Crystal, Space group, Functional, Volume [Å3/atom]
CdAg2SnTe4, "I-42m, No. 121", LDA, 32.3